Simulation summary

We ran PBEsol on the Au-Ag-In compound Au$_5$Ag$_6$In$_3$ (P3m1, #156) and found that its density of states within about 0.4 eV of the Fermi energy is 0.290 states/eV per atom, its VRH shear modulus G is 28.93 GPa, its VRH-averaged elastic modulus E is 79.98 GPa, its elastic stiffness coefficient c$_{11}$ is 145.2 GPa, its elastic stiffness coefficient c$_{12}$ is 98.00 GPa and its elastic stiffness coefficient c$_{13}$ is 92.23 GPa.